First-principles data

## a-ZrO2 with a BiNi overlayer
r²SCAN results
remark: a learned potential made the glass
work function of the separated electrode: 4.054 eV
W_sep (unrelaxed): 0.179 J/m2